Simulation summary

We ran r²SCAN+U+rVV10 shifted to the HSE06 gap on Fe$_2$TiCl$_8$ (space group C2/m) and found that its refractive index at 589 nm is 1.43 and its 589 nm absorption coefficient due to k-conserving transitions is 8.5 per μm.

We ran r²SCAN+rVV10 shifted to the HSE06 gap on Cs4AcO4 (space group C2/m) and found that its refractive index at 589 nm is 1.39.